HSE06 ΔSCF on r2SCAN+rVV10 geometries predicts that a surface Hf atom (bonded to 6 O; 2.3 Å below the adsorbate-free surface's top heavy atom) beside intact adsorbed hexafluoroacetylacetone (enol) on hydroxylated m-HfO2(-111) surface with terminal OH, bridging OH and H2O coverages of 2.3, 2.3 and 2.3 nm⁻² (adsorbate coverage of 0.76 per nm²) (remark: its lab check passed, but had no case like this; at best metastable, as a reacted form is lower; a bond of the surface opens; less sure for a transition metal in a compound) has a Hf 4f7/2 relative binding energy (substrate line set to zero) of 0.09 eV.